DFT results

Q: What does r²SCAN give for trigonal TiLi2N2 (P-3m1)?
A: The bulk modulus B is 136 GPa.

Task: estimate the GGA-PBE result for orthorhombic IrOsTaZr (Cmcm).
Answer: bulk modulus B 222 GPa

Q: What does r2SCAN+rVV10 give for rhombohedral ThHgSe2 (R-3m)?
A: The bulk modulus B is 19 GPa.

Task: estimate the GGA-PBE result for trigonal NiMoP8 (P-31c).
Answer: bulk modulus B 139 GPa

Task: estimate the r²SCAN result for orthorhombic MoV (Cmmm).
Answer: bulk modulus B 235 GPa

Task: estimate the r2SCAN+rVV10 result for FeSi-type ruthenium monosilicide (P213).
Answer: bulk modulus B 230 GPa

Task: estimate the r2SCAN+U result for pyroxmangite (manganese(II) metasilicate).
Answer: bulk modulus B 99 GPa
Experiment gives MnSiO3 (clinopyroxene P21/c) a bulk modulus of 102 GPa.

Q: What does r²SCAN give for tetragonal Mn2Zr3 (I4/mmm)?
A: The bulk modulus B is 86 GPa.

Task: estimate the r²SCAN result for BaSi7P10 (P1).
Answer: bulk modulus B 59 GPa

Task: estimate the GGA-PBE result for orthorhombic BeNiTmSi (Cmc21).
Answer: bulk modulus B 110 GPa

Task: estimate the r²SCAN result for tetragonal In5RhY (P4/mmm).
Answer: bulk modulus B 79 GPa

Task: estimate the r²SCAN result for half-Heusler IrTiSb.
Answer: bulk modulus B 172 GPa

Task: estimate the GGA-PBE result for hexagonal SnRhEr (P-62m).
Answer: bulk modulus B 110 GPa

Q: What does GGA-PBE give for orthorhombic Re2CaB6 (Immm)?
A: The bulk modulus B is 242 GPa.

Task: estimate the r²SCAN result for hexagonal V3LiO2N2 (P63/mmc).
Answer: bulk modulus B 245 GPa

Q: What does r2SCAN+rVV10 give for tetragonal permanganate of potash (I41/a)?
A: The bulk modulus B is 29 GPa.

Task: estimate the r²SCAN result for cubic Tl2CsCl6 (F-43m).
Answer: bulk modulus B 17 GPa

Q: What does r²SCAN give for AuCu3-type YIn3 (Pm-3m) (no spin)?
A: The bulk modulus B is 61 GPa.

Task: estimate the r²SCAN result for tetragonal GaSc2CaC (P4/mmm).
Answer: bulk modulus B 81 GPa

Q: What does GGA-PBE give for rhombohedral Al5Mo (R-3c)?
A: The bulk modulus B is 119 GPa.

Q: What does r²SCAN give for NaGe2N3 (Cmc21)?
A: The bulk modulus B is 152 GPa.

Task: estimate the r2SCAN+rVV10 result for orthorhombic MnRb2Se2 (Ibam).
Answer: bulk modulus B 24 GPa

Task: estimate the r²SCAN result for Mo2ZnN (P-6m2).
Answer: bulk modulus B 223 GPa

Task: estimate the GGA-PBE result for hexagonal nickel monoboride (P63/mmc).
Answer: bulk modulus B 237 GPa